The (010) surface of Pd4AuIn [C2/m] (7.8 Å film) was studied in HSE06, where its calculated VBM–CBM gap equals 0.00 eV.
Within HISS, a (0 0 1) slab of YPo [Fm-3m, cubic] (film thickness 15.6 Å) is found to have a calculated VBM–CBM gap of 0.00 eV.
Within r2SCAN+D3(BJ), PtPS [P213] is found to have a calculated VBM–CBM gap of 0.00 eV.
Within HSE06, a thin (001)-oriented layer of CaIn2Ir4Sn4 (≈14-Å-thick layer with the outermost Sn substituted by Ge, indices in the ordered crystal's lattice basis) is found to have a calculated VBM–CBM gap of 0.00 eV.
A thin (010)-oriented layer of Sc3Sb2Te (parent-cubic {110} orientation, thickness of about 12 Å, with replacement of the outermost antimony by bismuth) was studied in HSE06, where its calculated VBM–CBM gap equals 0.00 eV.
Zr3PdAu2Zn3 [P-62m, hexagonal] was studied in HSE06, where its calculated VBM–CBM gap equals 0.00 eV.
Within N12, a thin (11-20)-oriented layer of SrAl (thickness ≈ 9 Å) is found to have a calculated VBM–CBM gap of 0.00 eV.
Within r2SCAN, a (11-20) slab of CdGa4Sb4S [R3m, rhombohedral] (film thickness 6.4 Å) is found to have a calculated VBM–CBM gap of 0.57 eV.
A (1 1 0) slab of Hf2CrRh [P4/mmm, tetragonal] (film thickness 4.5 Å) was studied in r2SCAN, where its calculated VBM–CBM gap equals 0.00 eV.
The (100) surface of Ba2CrO3F [P4/nmm] (7.9 Å film) was studied in HSE06, where its calculated VBM–CBM gap equals 2.40 eV.
The (001) surface of CsC2N5 [C2/c] (12.0 Å film) was studied in HSE06, where its calculated VBM–CBM gap equals 5.94 eV.
Within HISS+SOC, PbSe [C2/m] (remark: doubtful: the gap is so narrow that the bands may be crossed or inverted) is found to have a calculated VBM–CBM gap of 0.13 eV. Experimentally, PbSe (phase not stated) has a band gap of 0.27 eV (300 K, at L point).
Within HSE03, a (11-20) slab of SrRhO6At [P312, trigonal] (film thickness 5.4 Å) is found to have a calculated VBM–CBM gap of 2.16 eV.
A (1 0 1) slab of Hf5SnSb2 [I4/mcm, tetragonal] (film thickness 12.5 Å) was studied in vdW-DF-C09, where its calculated VBM–CBM gap equals 0.00 eV.
ordered PbSnSe0.5Te0.75S0.75 [Pm, monoclinic] was studied in PBEsol (remark: doubtful: the gap is so narrow that the bands may be crossed or inverted), where its calculated VBM–CBM gap equals 0.05 eV.
Within HSE06, a (11-20) slab of ordered Sc2CS0.5Se0.5 [P-6m2, hexagonal] (film thickness 3.4 Å) is found to have a calculated VBM–CBM gap of 2.22 eV.
SrLaAuSTe2 [Cmcm, orthorhombic] was studied in HISS+SOC, where its calculated VBM–CBM gap equals 1.53 eV.
Within HISS, a (0 1 0) slab of ordered Sn0.5Ge0.5Te [Cm, monoclinic] (film thickness 10.7 Å) is found to have a calculated VBM–CBM gap of 0.74 eV.
Within r2SCAN+rVV10, a 2D slab of TiHf2S6 [P-31m, trigonal] (layer count 1) is found to have a calculated VBM–CBM gap of 1.05 eV.
A (0001) slab of BaMo3Te3 [P63/m, hexagonal] (film thickness 6.8 Å) was studied in HSE06 (remark: doubtful), where its calculated VBM–CBM gap equals 0.24 eV.
A (0 1 0) slab of Cd2ZnSeTe2 [Cmc21, orthorhombic] (film thickness 7.6 Å) was studied in sX-LDA, where its calculated VBM–CBM gap equals 2.00 eV.
A (0 1 0) slab of Ti2ZnGe3 [Amm2, orthorhombic] (film thickness 9.1 Å) was studied in HSE06, where its calculated VBM–CBM gap equals 0.00 eV.
Within r2SCAN-L, Sn5Pb3Se8 [Cm] is found to have a calculated VBM–CBM gap of 0.81 eV.
A (0 1 0) slab of Pd3Sb2 [Ibam, orthorhombic] (film thickness 5.4 Å) was studied in HSE06, where its calculated VBM–CBM gap equals 0.00 eV.
A (1 0 0) slab of Na5InS4 [P21/m, monoclinic] (film thickness 13.4 Å) was studied in HISS, where its calculated VBM–CBM gap equals 3.31 eV.
Y5S6 [C2/m, monoclinic] was studied in r2SCAN+SOC, where its calculated VBM–CBM gap equals 0.00 eV.
Within HSE06, the (110) surface of Hf3Se [Cmcm] (10.1 Å film) is found to have a calculated VBM–CBM gap of 0.00 eV.
The (001) surface of Ti3Zn2N [P4132] (10.1 Å film) was studied in HSE06, where its calculated VBM–CBM gap equals 0.00 eV.
Within HSE06, Mn4CoNi3 [Fmm2] (remark: not the ground state; doubtful) is found to have a calculated VBM–CBM gap of 0.00 eV.
A (1 1 0) slab of Sc5Sb4S [I4/mmm, tetragonal] (film thickness 11.4 Å) was studied in HSE06, where its calculated VBM–CBM gap equals 0.00 eV.
Within vdW-DF2, the (010) surface of Pb3Zn2S5 [C2/m] (4.1 Å film) is found to have a calculated VBM–CBM gap of 1.74 eV.
Within HLE17, a (1 0 0) slab of InAl2As3 [Pmn21, orthorhombic] (film thickness 12.3 Å) is found to have a calculated VBM–CBM gap of 1.78 eV.